Computed values

Formula & Space group & Case & Functional & Remark & Result \\
\hline
the gas-phase dissociative electron attachment e⁻ + AlCl2(SH) → AlCl(SH) + Cl⁻ & - & - & B2GP-PLYP-D3(BJ)//ωB97X-D3(BJ) & not checked against measurements & 0 K thermochemical threshold energy 1.40 eV \\
amorphous InGaZnO$_{4}$ quenched at 270 K/ps & - & O atom (bonded to 2 In and 1 Zn; 3.65 Å from the defect) at an O vacancy holding one H (charge -1; as H on metal; the missing O was bonded to 2 In and 1 Zn; nearest metals In at 1.9 Å, In at 2.0 Å, In at 2.6 Å, Ga at 3.2 Å and Ga at 3.3 Å) & HSE06 on r2SCAN geometries & such values missed their lab check; a learned potential made the glass; metals trap two of the electrons, and in HSE06 such forms are almost never as stable as charge +1; includes a lasting rearrangement of the glass & oxygen-17 quadrupolar coupling C_Q 4.42 MHz \\
H-covered (0001) surface of 4H-SiC & - & reaction AlCH3(g) + H* → AlH(CH3)* (insertion in a surface bond) at a surface Si atom, 0.98 nm² surface cell & ωB97M-V//r2SCAN+rVV10 with a CCSD(T) cluster correction & not checked against measurements & E$_{a}$ from the adsorbed state 0.70 eV; ΔE$_{TS}$ with reactants at infinite separation as reference 0.46 eV; E$_{a}$,rev (from an intermediate) 1.74 eV; ΔE‡_overall, largest rise from any state to a subsequent one 0.70 eV \\
α-cristobalite SiO$_{2}$(101) slab with single (Q3) silanols at a coverage of 4.9 nm⁻² & - & O atom (in C4H10AlO4; bonded to C and Al; accepting an H bond from O) of the adsorbed product of the step O-AlMe(OiPr)* + O3 → O-Al(OiPr)(OOOMe)* (earlier: AlMe2(OiPr) monomer binds at O-H and loses Me as CH4), surface coverage 0.61 nm⁻² & HSE06 ΔSCF on r2SCAN+rVV10 geometries & its lab check passed, but had no case like this; the product may have lower forms & oxygen 1s ionisation energy referred to the adsorbate-free surface's vacuum level after calibration against a single measured line 537.06 eV; E$_{B}$(O 1s) − E$_{B}$(substrate O 1s) -0.89 eV \\
gas-phase reaction Al(N(CH3)2)2(iPr-amd) → Al(N(CH3)2)2 + iPr-amd & - & iPr-amd: N,N'-diisopropylacetamidinate & rev-vdW-DF2//PBE0-D3(BJ) & not checked against measurements & enthalpy of reaction at 298 K 463.6 kJ mol⁻¹ \\
β-Si3N4 & P63/m & Ti on Si's site next to a vacancy of N, charge -2, spin 1/2, on the N site with 3 Si at a mean 1.74 Å, about Cs symmetry, nucleus: Si with 4 N at 1.67 to 1.76 Å, 3.2 Å from the atom with the most spin, mean of 2 alike & PBEsol on HSE06 geometries & - & spin density integrated over the atom's Voronoi cell 0.001 electrons \\
amorphous In-Ga-Zn oxide (In:Ga:Zn = 4:2:3) & - & O atom (bonded to 1 Ga and 2 Zn at 1.83 to 2.00 Å), defect-free, quenched sample 5 & r²SCAN & such values missed their lab check; a learned potential made the glass & oxygen-17 quadrupolar coupling C_Q 4.23 MHz; EFG tensor asymmetry 0.24 \\
self-diffusion of Cu along the fcc Cu Σ9[1-10](221) STGB & - & - & r²SCAN & this method missed its lab check & vacancy formation energy of Cu 0.68 eV; SIA formation energy of Cu 0.96 eV \\
gaseous Hf(SiMe3)Cl3 & - & name: trichloro(trimethylsilyl)hafnium & ωB97M-V//ωB97X-D3(BJ) & - & contribution of hafnium 5d atomic orbitals to the molecular orbital holding the excess electron in the relaxed anion 70 %; contribution of hafnium 6s atomic orbitals to the molecular orbital holding the excess electron in the relaxed anion 9 %; contribution of chlorine 3p atomic orbitals to the molecular orbital holding the excess electron in the relaxed anion 8 %; excess-electron orbital weight outside the occupied free-atom shells (relaxed anion) 10 %; root-mean-square orbital radius r$_{rms}$ of the excess electron (relaxed anion) 1.8 Å \\
an isolated pair of neutral Sc and As atoms & - & lowest electronic state found, relative to the separate atoms & scalar-relativistic MP2 & not checked against measurements; less sure, as one determinant describes the pair poorly & two-body interaction energy at 1.3 Å separation 30.47 eV \\
amorphous Al2O3 on amorphous InGaZn4O7 & - & O atom (bonded to 1 H at 0.96 Å, 2 Zn at 1.96 to 2.09 Å and 1 In at 2.22 Å; bonded to the added H; 2.9 Å into the amorphous InGaZn4O7 from the interface) at Si on Zn's site with added H (charge +3; 2.3 Å into the amorphous InGaZn4O7 from the interface) in a stack & HSE06 & one small model of the interface; includes a wider rearrangement of the stack & q$_{IAO}$(O) in the ground state -0.97 e \\
amorphous InGaZnO_x (In/Ga/Zn molar ratio 5/1/6) & - & O atom (bonded to 2 In and 2 Zn; 2.73 Å from the defect) at an O vacancy holding one H (charge -1; as H on metal; the missing O was bonded to 2 In and 2 Zn; nearest metals Zn at 1.8 Å, In at 2.0 Å, Zn at 2.3 Å, In at 2.7 Å and In at 3.7 Å) & HSE06 on r2SCAN geometries & such values missed their lab check; a learned potential made the glass; it may ionize in a larger cell; metals trap two of the electrons, and in HSE06 such forms are almost never as stable as charge +1 & oxygen-17 quadrupolar coupling C_Q -1.96 MHz \\
dissociation of adsorbed CH$_{3}$NCH$_{2}$ into adsorbed CH$_{3}$NCH and H on Mo(111) & - & - & RPBE//rev-vdW-DF2 & - & E$_{TS}$ − E$_{IS}$, with the adsorbed reactant as initial state 0.49 eV; E$_{TS}$ relative to the gas-phase reactant -0.82 eV \\
gas-phase reaction AlH2(vinyl) → AlH3 + C2H2 & - & - & transition-state theory on PBE0-D3(BJ) & not checked against measurements; the saddle lies below the separated products & log10 of the HPL rate constant k∞ in s⁻¹ at 200 °C -7.5; log10 of the HPL rate constant k∞ in s⁻¹ at 300 °C -3.8; log10 of the HPL rate constant k∞ in s⁻¹ at 400 °C -1.3 \\
hydroxylated m-ZrO$_{2}$(-111) slab carrying 4.5 bridging OH per nm² & - & reaction [C4H11O3P]* + Ru(tmm)(CO)3 → [C4H11O3P]Ru(tmm)(CO)2* + CO (Ru(tmm)(CO)3 = tricarbonyl(trimethylenemethane)ruthenium) at a full inhibitor layer of butylphosphonic acid (bound by BuPO3H2 + OH* → PC4H10O3* + H2O; 4.5 per nm²), less one molecule per cell,, supercell area 1.33 nm², p$_{gas}$ = 10 Pa & transition-state theory on r2SCAN+rVV10 & not checked against measurements; from a constrained structure, not a true saddle; the reference layer relaxed to a lower form; with estimated vibrations & k$_{B}$ T² d ln k/dT for the reaction from the adsorbed state at 250 °C 2.40 eV; log10 of the pre-exponential factor for the reaction from the adsorbed state in s⁻¹ at 250 °C 13.2; log10 of the surface reaction rate constant relative to the adsorbed state, k in s⁻¹, T = 250 °C -9.9; log10 of the backward rate constant (s⁻¹) at 250 °C 6.8; log10 of the reaction probability per surface collision at 250 °C -22.8 \\
CF$_{3}$CH=CHCF$_{3}$(g) dissociating to CF$_{3}$CHCHCF$_{2}$(g) and F(g) & - & parent molecule: (E)-1,1,1,4,4,4-hexafluoro-2-butene & ωB97M-V//ωB97X-D3(BJ) & not checked against measurements & BDE at 0 K 4.79 eV \\
the reaction Ru(Cp)* → Ru* + (Cp)* on Ru(10-15) & - & - & r2SCAN+rVV10//rev-vdW-DF2 & the same calculation in rev-vdW-DF2 missed its lab check & E$_{TS}$ − E$_{IS}$, with the adsorbed reactant as initial state 1.13 eV \\
a single Ru adatom on W(211) & - & - & transition-state theory on r2SCAN+rVV10 with PBEsol's prefactor & this method missed its lab check on barriers; the program warned about an electronic state; the slab's magnetism may be an artefact; the prefactor is assumed, and may be tenfold off & exchange frequency per pathway with a surface atom at 25 °C 1.8e-21 s⁻¹; exchange frequency per pathway with a surface atom at 100 °C 8.5e-15 s⁻¹; exchange frequency per pathway with a surface atom at 250 °C 3.4e-07 s⁻¹; exchange frequency per pathway with a surface atom at 400 °C 0.0055 s⁻¹ \\
Si-doped antipolar orthorhombic Pbca HfO$_{2}$ with 12.5% of the cation sites occupied by Si & - & zero pressure, one Hf$_{28}$Si$_{4}$O$_{64}$ SQS & r2SCAN+rVV10 & - & Q$_{Bader}$(Si), mean 3.28 e; Q$_{Bader}$(Hf), mean 2.73 e; Q$_{Bader}$(O), mean -1.40 e \\
iodine transfer from adsorbed Al(N(CH$_{3}$)$_{2}$)I to the Al-terminated Al$_{3}$Ti(110) surface leaving adsorbed Al(N(CH$_{3}$)$_{2}$) & - & - & r2SCAN+rVV10//rev-vdW-DF2 & this method puts whole depositions too far uphill & reaction energy at infinite separation of the adsorbed species 0.85 eV \\
Si–Ge bond cleavage in SiH$_{3}$-GeH$_{3}$ (a cluster model of SiGe) by OH⁻ in aqueous solution & - & microsolvated by 3 extra waters, 1 mol/L etchant, associative route & ωB97M-V/SMD//B3LYP-D4 & this method missed its lab check; ωB97M-V's barriers for Ge and SiGe are far above those from measured etch rates & largest free energy barrier at 25 °C measured from the reactants or any preceding minimum 52.7 kJ mol⁻¹; per-bond log10 TST rate (rate in s⁻¹) for 1 M etchant at T = 25 °C 3.6; common logarithm of the per-bond second-order rate constant k$_{2}$ in L mol⁻¹ s⁻¹ (Eyring theory, 25 °C, infinite dilution) 3.6 \\
gaseous PtF4 & - & name: platinum tetrafluoride & ωB97M-V without VV10//ωB97X-D3(BJ) & not checked against measurements & mean static electronic polarizability volume α′ 6.58 Å³ \\
Ga$_{2}$O$_{3}$ in the amorphous phase & - & O atom (bonded to 3 Ga at 1.82 to 1.92 Å), undefected host, quenched structure no. 1 & HSE06 on r2SCAN geometries & such values missed their lab check; a learned potential made the glass & oxygen-17 quadrupolar coupling C_Q 5.55 MHz \\
the gas-phase dissociation FeH⁻ → Fe⁻ + H & - & - & ωB97M-V//ωB97X-D3(BJ) & not checked against measurements & dissociation energy D_0 2.64 eV \\